{"formula": "low-density a-InGaZnO₄ (ρ = 5.24 g/cm³)", "case": "O atom (bonded to 1 In, 1 Ga and 1 Zn at 1.85 to 2.01 Å), pristine, quenched model 6", "xc": "r2SCAN with semicore states", "remark": "such values missed their lab check; a learned potential made the glass", "¹⁷O quadrupole coupling constant (C_Q) [MHz]": 4.98}